DFT results

Formula & Symmetry & System & Functional & Result \\
\hline
diamond cubic Si & Fd-3m & Ti on Si's site, net spin 0 μB at charge 0 and 1 μB at charge -1 & DD-r2SCAN & mass-weighted displacement ΔQ between the charge states (0/-1) 0.59 amu^½ Å; largest displacement of an atom between the charge states (0/-1) 0.02 Å \\
β-Si₃N₄ & - & titanium replacing silicon, μ_tot(q = -1) = 1 μB, μ_tot(q = -2) = 2 μB & DD-r2SCAN & mass-weighted displacement ΔQ between the charge states (-1/-2) 1.58 amu^½ Å; largest displacement of an atom between the charge states (-1/-2) 0.17 Å \\